aluminum phosphide (I4mm)
functional: r²SCAN
density of states N(E) averaged over approximately E_F ± 0.2 eV: 0.262 states/eV per atom
average Fermi velocity: 6.610 10⁵ m/s

TiRuRhGe (F-43m), with the lattice vectors of MnRuRhGe
functional: GGA-PBEsol
density of states N(E) averaged over approximately E_F ± 0.2 eV: 1.199 states/eV per atom
average Fermi velocity: 1.960 10⁵ m/s

Ti2Bi (I4/mmm), +2% (100) biaxial strain
functional: r²SCAN
density of states N(E) averaged over approximately E_F ± 0.2 eV: 1.079 states/eV per atom
E_strained − E_unstrained: 6.087 meV per atom
avg. in-plane stress (+ = tension): 2.447 GPa

molybdenum diarsenide (C2/m), shear strain of +6.75% between the [001] and [010] directions
functional: r²SCAN
density of states N(E) averaged over approximately E_F ± 0.2 eV: 0.307 states/eV per atom
E_strained − E_unstrained: 17.99 meV per atom
shear stress: 4.936 GPa

Ag4SnSb (P4mm)
functional: DFT-LDA
density of states N(E) averaged over approximately E_F ± 0.2 eV: 0.295 states/eV per atom

Zr2MoSi6 (C222)
functional: r2SCAN+rVV10
density of states N(E) averaged over approximately E_F ± 0.2 eV: 0.240 states/eV per atom

Y3AgAl5 (P-62m)
functional: HISS+SOC
density of states N(E) averaged over approximately E_F ± 0.2 eV: 0.303 states/eV per atom

Ta2CrCo (Fm-3m), with the lattice vectors of Ta2CrRu
functional: r2SCAN+SOC
density of states N(E) averaged over approximately E_F ± 0.2 eV: 0.547 states/eV per atom
max. atomic spin moment m_s: 1.480 Bohr magnetons
highest atom-resolved orbital moment m_L in absolute value: 0.088 Bohr magnetons

Pd3B2 (R-3c)
functional: GGA-PBEsol
density of states N(E) averaged over approximately E_F ± 0.2 eV: 0.168 states/eV per atom
polycrystalline shear modulus in the Voigt-Reuss-Hill approximation: 63.82 GPa
polycrystalline Young's modulus (Hill): 173.1 GPa
second-order elastic constant C11: 265.5 GPa
second-order elastic constant C12: 138.5 GPa
second-order elastic constant C13: 188.3 GPa

BaPdAs (P-6m2)
functional: GGA-PBEsol
density of states N(E) averaged over approximately E_F ± 0.2 eV: 0.680 states/eV per atom
average Fermi velocity: 4.132 10⁵ m/s
unscreened plasma energy averaged over polarisation directions: 4.270 eV
basal-plane Drude plasma energy ħω_p: 5.135 eV
free-carrier plasma energy in the c direction: 1.397 eV
ρ × λ (directional average): 17.04 10⁻¹⁶ Ω m²

In3Al2N3P2 (R3m)
functional: HSE
density of states N(E) averaged over approximately E_F ± 0.2 eV: 0.052 states/eV per atom

SrYGa (I4/mmm)
functional: HSE
density of states N(E) averaged over approximately E_F ± 0.2 eV: 0.154 states/eV per atom

Cr3Si-type Nb3Si, -0.5% strain applied along the [110] axis
functional: GGA-PBEsol
density of states N(E) averaged over approximately E_F ± 0.2 eV: 1.307 states/eV per atom
E_strained − E_unstrained: 0.247 meV per atom
uniaxial stress (+ tensile, − compressive): -1.054 GPa

TiCuZnAl (Pmmm)
functional: r²SCAN
density of states N(E) averaged over approximately E_F ± 0.2 eV: 0.631 states/eV per atom
average Fermi velocity: 3.895 10⁵ m/s

Mo6SiAs (Pm-3)
functional: GGA-PBEsol
density of states N(E) averaged over approximately E_F ± 0.2 eV: 0.498 states/eV per atom
polycrystalline shear modulus in the Voigt-Reuss-Hill approximation: 123.2 GPa
polycrystalline Young's modulus (Hill): 319.5 GPa
second-order elastic constant C11: 466.5 GPa
second-order elastic constant C12: 160.1 GPa
second-order elastic constant C44: 106.4 GPa

NbMo3C2N2 (P-3m1)
functional: mBEEF
density of states N(E) averaged over approximately E_F ± 0.2 eV: 0.260 states/eV per atom

KSrMgIn (F-43m)
functional: r2SCAN+rVV10
density of states N(E) averaged over approximately E_F ± 0.2 eV: 0.884 states/eV per atom
average Fermi velocity: 4.939 10⁵ m/s

Hf5BN4 (I4/m), at 3 gigapascals
functional: r2SCAN+rVV10+SOC
density of states N(E) averaged over approximately E_F ± 0.2 eV: 0.240 states/eV per atom

CuAuIn (Imma)
functional: OFR2
density of states N(E) averaged over approximately E_F ± 0.2 eV: 0.268 states/eV per atom

Ta4W5 (P-3m1)
functional: GGA-PBEsol
density of states N(E) averaged over approximately E_F ± 0.2 eV: 0.606 states/eV per atom

In2NSb (R3m)
functional: PBEsol+SOC
remark: doubtful
density of states N(E) averaged over approximately E_F ± 0.2 eV: 0.344 states/eV per atom
average Fermi velocity: 4.435 10⁵ m/s

CoMoN2 (P6_3mc)
functional: MS1
density of states N(E) averaged over approximately E_F ± 0.2 eV: 0.373 states/eV per atom
spin polarisation near the Fermi level: -6.06 %
max. atomic spin moment m_s: 2.040 Bohr magnetons

ScV5 (Cmmm), with the lattice vectors of ScMo5
functional: DFT-LDA
density of states N(E) averaged over approximately E_F ± 0.2 eV: 1.608 states/eV per atom

Sc2RuAg2 (I4/mmm)
functional: r²SCAN
density of states N(E) averaged over approximately E_F ± 0.2 eV: 0.445 states/eV per atom